r2SCAN gives rhombohedral Mn4Co3 (10-11) (R-3) (outermost layer a half-occupied layer of Mn, subsurface Mn and Co) a local magnetic moment of the topmost Mn atoms of 4.09 Bohr magnetons and a local magnetic moment of the topmost Co atoms of 1.75 Bohr magnetons.
r2SCAN gives a random substitutional alloy of (Ag0.25Cu0.75)2CdGeS4 (Pmn21) an E_form of -0.50 eV per atom.
r2SCAN predicts that orthorhombic CaV3Sb4 (111) (Fmmm) (outermost layer Sb, subsurface Ca, Sb and V and, on the other side, outermost layer VSb, subsurface Sb) has a mean specific surface energy of 0.81 J/m² and a mean direction-averaged surface stress (tensile positive) of 0.7 N/m.
r2SCAN with HSE06 band edges gives interstitial Li in tetragonal LiAg2PS4 (I-42m) (under the most favorable growth conditions for the defect) (remark: further charges may be stable) a defect formation energy at mid-gap of 1.59 eV.
HSE06 gives Al-site Mg in tetragonal ZnAl2GeN4 (I-42m) (remark: further charges may be stable) a trap level Et − Ev (-/0) of 0.54 eV and a trap depth Ec − Et (-/0) of 3.69 eV.
HSE06 predicts that monoclinic C6H2Cl3OTl (10-1) (C2/c) (outermost layer H, subsurface Cl, from the bulk band edges) has a CBM depth below vacuum of 2.18 eV.
DD-RSH-CAM gives Mg-site Li in orthorhombic Mg2VN3 (Cmc21) (remark: further charges may be stable) a trap level Et − Ev (-/0) of 0.88 eV and a trap depth Ec − Et (-/0) of 2.87 eV.
r2SCAN with HSE06 band edges predicts that O-site F in bodieite (Bi2(SO4)(TeO3)2) (at (0.2, 0.27, 0.62), Wyckoff 8f) (remark: further charges may be stable) has a zero-phonon energy for hole capture at a centre of charge -1 of 2.94 eV, a relaxation energy E_rel (hole capture, initial charge -1) of 1.26 eV, an average phonon energy for hole capture in charge state -1 of 44 meV, a classical activation barrier to radiationless hole capture at a centre of charge -1 of 0.56 eV, a peak photon energy emitted if hole capture by the -1 charge state is radiative of 1.68 eV and a luminescence band width at 300 K for capture of a hole by the defect with charge -1 of 0.66 eV.
HSE06 gives Cu on Ga's site next to Mg on Ga's site in zinc-blende GaAs (F-43m) a total spin moment for q = -2 of 1 Bohr magnetons and a total spin moment for q = -3 of 0 Bohr magnetons.
r2SCAN with HSE06 band edges predicts that Se-site As in orthorhombic Ag3PSe4 (Pmn21) (Wyckoff 4b, (x, y, z) = (0.23, 0.64, 0.5)) (remark: further charges may be stable) has a trap level Et − Ev (-/0) of 0.82 eV and a trap depth Ec − Et (-/0) of 0.59 eV.
HSE06 gives interstitial H in half-Heusler TiPtGe (F-43m) a trap level Et − Ev (-/+) of 0.97 eV and a trap depth Ec − Et (-/+) of 0.66 eV.
HSE06 predicts that a defect pair of a substitutional Ga atom and a substitutional Au atom in diamond cubic Si has a total spin moment for q = +1 of 1 Bohr magnetons, a total spin moment for q = -1 of 1 Bohr magnetons and a total spin moment for q = -2 of 0 Bohr magnetons.
r2SCAN with HSE06 band edges predicts that interstitial H in Ho2Si4CN6 (P21/c) (in the growth that favours it most) has a formation energy E_f of the defect with charge +1 for a Fermi level at the top of the valence band of -0.88 eV and a formation energy E_f of the defect with charge -1 for a Fermi level at the top of the valence band of 4.55 eV.
r2SCAN with HSE06 band edges predicts that Ga vacancy in SrLaGa3O7 (Cmm2) (site 4e at 0 0.36 0.54) has a number of singly occupied orbitals in the -3 charge state of 0.00.
r2SCAN+rVV10 with HSE06 band edges gives Mg on Y's site in YGaS3 (Ama2) (in the growth that favours it most) a formation energy E_f of the defect with charge +1 for a Fermi level at the top of the valence band of 0.89 eV, a formation energy E_f of the defect with charge 0 for a Fermi level at the top of the valence band of 1.03 eV and a formation energy E_f of the defect with charge -1 for a Fermi level at the top of the valence band of 1.73 eV.
r2SCAN gives the (001) surface of CaRh2P2 (I4/mmm) (ending in half a plane of Ca over P) an electron work function of 2.52 eV.
r2SCAN with HSE06 band edges gives interstitial O in LuBi3O6 (R-3) (remark: further charges may be stable) a trap level Et − Ev (2-/0) of 1.17 eV and a trap depth Ec − Et (2-/0) of 2.29 eV.
r2SCAN with HSE06 band edges predicts that Ca-site Li in monoclinic Ca2Ti3O8 (C2/m) has a trap level Et − Ev (+/2+) of 0.81 eV, a trap depth Ec − Et (+/2+) of 3.60 eV, a trap level Et − Ev (-/+) of 1.02 eV and a trap depth Ec − Et (-/+) of 3.40 eV.
r2SCAN predicts that hexagonal Ba3InCl3F6 (10-10) (P63/m) (outermost layer Cl, subsurface Ba and 2 F, from the bulk band edges) has a CBM depth below vacuum of 2.03 eV.
r2SCAN with HSE06 band edges gives interstitial Bi in Bi7Nb3O18 (P1) (in the growth that favours it most) (remark: further charges may be stable) a formation energy E_f of the defect with charge +3 for a Fermi level at the top of the valence band of -3.97 eV and a formation energy E_f of the defect with charge +1 for a Fermi level at the top of the valence band of 1.54 eV.
r2SCAN+rVV10 with HSE06 band edges predicts that Sn-site Sb in tetragonal MgBeSn2As4 (I-4) (Wyckoff position 2b at (0, 0, 0.5), most favourable chemical potential limit for the defect) has a defect formation energy at mid-gap of 0.70 eV.
r2SCAN predicts that a dilute Al impurity in cubic ordered Hf0.125Ti0.875N (Fm-3m) (remark: it replaces Hf) has a solution energy E_sol at solute saturation of 0.79 eV and a solute misfit volume of -6.6 Å³ per solute atom.
r2SCAN gives the (100) surface of Ca2BN2H (Pnma) (ending in Ca over H, from the bulk band edges) a CBM depth below vacuum of 0.16 eV.
r2SCAN+rVV10 with HSE06 band edges gives P-site C in rhombohedral CdIn4P4Se (R3m) (3a position (0, 0, 0.25), optimal growth conditions for forming this defect) a formation energy E_f of the defect with charge 0 for a Fermi level at the top of the valence band of 2.75 eV and a formation energy E_f of the defect with charge -1 for a Fermi level at the top of the valence band of 2.80 eV.